Calculated properties

InGaZnO4 (amorphous), In atom (bonded to 4 O and 1 H; to 4 O without the defect; 2.17 Å from the defect) at interstitial H (charge -1; as H on metal; nearest metals In at 1.8 Å, Zn at 2.0 Å, In at 2.2 Å, In at 2.7 Å and Zn at 2.8 Å)
functional: r²SCAN
remark: such values missed their lab check, which had only other elements; a learned potential made the glass; usually not the lowest form at this charge; the sign means little, as η is near 1
quadrupole coupling C_Q of ¹¹⁵In: -284 MHz
field-gradient asymmetry η: 0.95

amorphous In-Zn oxide (In:Zn = 1:2), In atom (bonded to 5 O; 3.25 Å from the defect) at interstitial H (charge -1; as H on metal; nearest metals Zn at 1.6 Å, In at 2.0 Å, Zn at 2.3 Å, Zn at 2.8 Å and In at 3.3 Å)
functional: r²SCAN
remark: such values missed their lab check, which had only other elements; a learned potential made the glass; usually not the lowest form at this charge
quadrupole coupling C_Q of ¹¹⁵In: 172 MHz
field-gradient asymmetry η: 0.58

amorphous In-Ga-Zn-O (In:Ga:Zn = 10:1:1), In atom (bonded to 5 O; 3.15 Å from the defect) at interstitial H (charge +1; as a hydroxyl; nearest metals In at 2.5 Å, In at 2.6 Å, In at 2.8 Å, In at 2.9 Å and In at 2.9 Å)
functional: LAK on r2SCAN geometries
remark: such values missed their lab check, which had only other elements; a learned potential made the glass; the structure isn't a minimum in HSE06; includes a lasting rearrangement of the glass
quadrupole coupling C_Q of ¹¹⁵In: 158 MHz